First-principles data

Formula & Space group & Case & Method & Remark & Result & experiment \\
\hline
ScSb$_3$O$_6$ & P2$_1$ & - & r²SCAN+rVV10 & - & density 5.08 g/cm³; energy above competing phases 67 meV/atom; cohesive energy 4.97 eV/atom & - \\
Ti$_3$Se$_4$ (titanium selenide) & P6$_3$/m & (21-31) slab & PBEsol & - & surface energy 0.82 J/m2 & - \\
GaSe (gallium selenide) & C2/m & - & r²SCAN+rVV10 & - & shear modulus 17 GPa; Young's modulus 43 GPa & - \\
NaNbO$_2$ (sodium niobium oxide) & P6$_3$/mmc & - & r2SCAN & - & magnetic moment 0.00 μB/atom & - \\
Be$_2$GeO$_4$ & I-4 & - & r2SCAN & - & magnetic moment 0.00 μB/atom & - \\
AlSnF$_5$ (aluminum tin fluoride) & P2$_1$2$_1$2$_1$ & - & TASK & - & computed excess of the least direct gap over the band gap in TASK 0.00 eV & - \\
Ca2Pd6B & Fm-3m & - & r2SCAN & - & resistivity at 300 K of a square wire 8 nm wide in r2SCAN 29.6 μΩ cm & - \\
Mg$_3$B$_2$O$_2$ & R-3m & - & rev-vdW-DF2 & - & volume 9.6 Å³/atom & - \\
ordered InAs$_{0.25}$P$_{0.75}$ & P-43m & - & r²SCAN+rVV10 & - & largest acousto-optic figure of merit for longitudinal sound 64.54 10⁻¹⁵ s³/kg; largest Brillouin figure n⁷p²/ρv 1642.8 10⁻⁹ m² s/kg; change of the mean refractive index with pressure -27.89 10⁻³ per GPa; largest stress-optic coefficient 22.7 per TPa & - \\
Ho$_6$RuO$_{12}$ (holmium ruthenium oxide) & R-3 & - & r2SCAN & 4f moments left out; the magnetic order is undecided & largest atomic moment 1.11 μB; magnetisation 0.09 T; lead of parallel spins over the best other order 1 meV per magnetic atom & - \\
Cd$_2$ZnSe$_2$S & Cmc2$_1$ & - & r²SCAN+rVV10 & - & bulk modulus 62 GPa & - \\
BaPdCu & P-6m2 & spin-orbit: if heavy & r2SCAN & - & phonon-limited resistivity at 300 K along the best direction in r2SCAN, with any correction for spin-orbit coupling 9.26 μΩ cm; ratio of the highest to the lowest resistivity by direction in r2SCAN, with any correction for spin-orbit coupling 2.92; phonon-limited resistivity at 77 K by Ziman's formula in r2SCAN, with any correction for spin-orbit coupling 2.40 μΩ cm; rise of the phonon-limited resistivity with temperature at 300 K in r2SCAN, with any correction for spin-orbit coupling 0.346 % per K; Drude lifetime of the electrons at 300 K in r2SCAN, with any correction for spin-orbit coupling 24.1 fs; plasma energy in r2SCAN, with any correction for spin-orbit coupling 4.14 eV & - \\
CaPtTe$_2$Cl$_2$ & P-3m1 & - & HSE06 with spin-orbit coupling where it matters & - & electron effective mass 0.54 m_e & - \\
Na$_2$Pd$_3$PtSe$_6$ (sodium palladium platinum selenide) & P-3m1 & - & r²SCAN+rVV10 & - & volume 22.1 Å³/atom & - \\
vaesite (NiS$_2$) & - & - & r2SCAN & - & shear modulus 70 GPa; Young's modulus 168 GPa & - \\
Hf6Sn3SiO20 & P2/c & - & MPB, on r²SCAN with the gap of HSE06 & - & shortest wavelength at which a waveguide's dispersion is anomalous 529 nm & - \\
SrNiH$_3$ (strontium nickel hydride) & P6$_3$/mmc & (10-13) slab, no spin & r2SCAN & - & surface energy 0.80 J/m2 & - \\
NiV$_2$O$_6$ (nickel vanadium oxide) & C2/m & gap: own, wavelength: 193, period: 100, width: 30, height: 150 & Meep, on r²SCAN+U & - & wire-grid extinction ratio at 193 nm 33.2 dB; wire-grid transmittance at 193 nm 26 % & - \\
Cu2CdSiS4 & Pc & - & HSE06 & - & computed band gap 2.55 eV & Cu2CdSiS4 (wurtz-stannite, Pmn21): band gap = 2.45 eV (300 K, indirect) \\
Zn$_2$SnGeN$_4$ & I-42m & - & r²SCAN+rVV10 & - & formation energy -0.24 eV/atom & - \\
Pt$_2$VO$_6$ (platinum vanadium oxide) & P4$_2$/mnm & temperature: 300 & Boltzmann equation in PET-OMat, on a structure that the potential relaxed and DFT didn't & - & mean width of the phonons, as a share of their frequency, at 300 K by the Boltzmann equation in a learned potential 0.63 %; share of the lattice thermal conductivity that is tunnelling between modes at 300 K by the Boltzmann equation in a learned potential 0.74 %; share of the heat-carrying phonons' scattering that is by four-phonon collisions at 300 K by the Boltzmann equation in a learned potential 10.4 %; free path beyond which half of the heat is carried at 300 K by the Boltzmann equation in a learned potential 96.3 nm & - \\
MgIn4P4Te & Imm2 & - & HSE06 & - & computed least direct gap 1.59 eV & - \\
SbTeI & Pnma & - & HSE06 & - & computed band gap 1.46 eV & SbTeI (phase not stated): optical gap = 1.25 eV (along c, light polarised E parallel to c) \\
CaTm3HO2F6 & P21/m & - & r2SCAN & 4f moments left out & magnetic moment 0.00 μB/atom & - \\
Sr3Ga2As4 & C2/c & - & r²SCANh & - & formation energy -1.08 eV/atom & - \\
Zr$_3$SnO$_8$ (zirconium tin oxide) & P-4m2 & - & HSE06 & - & computed least direct gap 5.39 eV; density 5.11 g/cm³; energy above competing phases 42 meV/atom & - \\
Ca2CdBi2 & Pm & - & HSE06 & - & computed band gap 0.14 eV & - \\
InSn$_3$GeTe$_5$ & R3m & - & r²SCAN+rVV10 & - & formation energy -0.24 eV/atom & - \\
Sc-Tc compound ScTc$_2$ & Fd-3m & - & r2SCAN & - & volume 16.8 Å³/atom & - \\
MgZr$_2$N$_3$ (magnesium zirconium nitride) & P-3m1 & (01-12) slab & r2SCAN & - & work function 2.28 eV & - \\
alpha-NaCoO$_2$ & - & - & r²SCAN+U & - & magnetic moment 0.00 μB/atom & - \\
Sn2SeS & Pmc21 & temperature: 900, bands: hse06, carriers: holes, doping: 19 & strained cells' levels (r²SCAN, without spin-orbit coupling) & - & holes' deformation potential 4.0 eV & - \\